First-principles data

1. α-cristobalite SiO2(101) slab bearing 4.9 single silanols (≡Si-OH) per square nanometer of surface, band of the umbrella of CH3 bonded to C (mixed with the bend of CH bonded to two C and Ru; C-C stretch of CH bonded to two C and Ru; 2 modes per cell) at the reacting site before the step O-Ru(EtCp)* + N2H4 → O-Ru(NHNH2)* + EtCpH (earlier: Ru(EtCp)(dmpd) binds at O-H and loses dmpd as Hdmpd; dmpd = 2,4-dimethylpentadienyl), 1.6 nm² surface cell: r²SCAN+rVV10 share of the assigned vibration in the band 35 %
2. amorphous InGaZnO4 with 6.9 OH per nm², band of the bend of OH bonded to Ga (mixed with the bend of OH bonded to two Zn; one mode per cell) at the reacting site before the step O-AlCl2* + H2O → O-AlCl(OH)* + HCl (earlier: AlCl3 monomer binds at O-H and loses Cl as HCl), 1.2 nm² cell: r²SCAN+rVV10 (remark: one small patch, and a learned potential made the glass) share of the assigned vibration in the band 62 %
3. hydroxylated α-Al2O3(0001), with 15.3 bridging OH per nm², band of the rock of CH3 bonded to N (the 3rd highest in wavenumber of 3 such; 2 modes per cell) at the reacting site before the step O-H* + O-SiMe2(NMe2)* → (O)2SiMe2* + HNMe2 (earlier: SiMe2(NMe2)2 binds at O-H and loses NMe2 as HNMe2), 1.4 nm² cell: r²SCAN+rVV10 share of the assigned vibration in the band 76 %
4. AlN(10-10), with one NH2 on each top Al and one H on each top N, band of the rock of NH2 bonded to Al (mixed with the wag of NH2 bonded to Al and Hf; the higher in wavenumber of 2 such; 2 modes per cell) at the reacting site before the step N-H* + N-Hf(NH2)3* → (N)2Hf(NH2)2* + NH3 (earlier: HfCl4 binds at N-H and loses Cl as HCl, then NH3 replaces the grafted group's Cl with NH2, releasing HCl (three times)), 0.9 nm² cell: r²SCAN+rVV10 share of the assigned vibration in the band 41 %
5. hydroxylated monoclinic HfO2(-111), with 2.3 terminal OH and 2.3 bridging OH per nm², band of the twist of CH2 bonded to C and Ga (mixed with the rock of CH3 bonded to C; the lower in wavenumber of 2 such; one mode per cell) at the reacting site after the step O-H* + GaEt3 → O-GaEt2* + C2H6, 1.3 nm² cell: r²SCAN+rVV10 (remark: the product may have lower forms) share of the assigned vibration in the band 41 %
6. bare Al(111), band of the scissor of CH2 bonded to C and Ru (mixed with the C-C stretch of CH2 bonded to C and Ru; 2 modes per cell) at the reacting site after the step Ru(dmbd)(CO)3 → Ru(dmbd)(CO)2* + CO* (dmbd = 2,3-dimethylbutadiene), 1.1 nm² cell: r²SCAN+rVV10 (remark: the product may have lower forms) share of the assigned vibration in the band 61 %
7. bare Mo(110), band of the up-and-down vibration of H bonded to three Mo (mixed with the in-plane vibration of H bonded to three Mo; one mode per cell) at the reacting site before the step OMe* + H* → MeOH (earlier: MeOH dissociates at a bond to H), 1.1 nm² cell: r²SCAN+rVV10 share of the assigned vibration in the band 67 %
8. β-Si3N4(0001) surface terminated with 6.0 NH2 and 6.0 NH per nm², band of the wag of NH2 bonded to Hf and Si (the 3rd highest in wavenumber of 3 such; one mode per cell) at the reacting site after the step N-HfCl3* + N2H4 → N-HfCl2(NHNH2)* + HCl (earlier: HfCl4 binds at N-H and loses Cl as HCl), 1.5 nm² surface cell: r²SCAN+rVV10 (remark: the product may have lower forms; less sure, as it couples to atoms that were held) share of the assigned vibration in the band 66 %
9. hydroxylated hexagonal La2O3(0001) with 10.0 × 10¹⁴ OH per cm², band of the bend of OH bonded to three La (mixed with the bend of OH bonded to two La; the 2nd highest in wavenumber of 3 such; 2 modes per cell) at the reacting site before the step O-H* + MoO2Cl2 → O-MoO2Cl* + HCl, 1.2 nm² surface cell: r²SCAN+rVV10 (remark: one of several forms of this termination) share of the assigned vibration in the band 66 %